First-principles data

## Ni5Pd3B4 (Cm)
MACE-MPA-0 (machine-learned potential) results
remark: doubtful: the cell and its end members may not have kept one structure
energy of mixing ΔE_mix (reference states: Pd2B and Ni2B, both in space group Pnnm): 77.90 meV atom⁻¹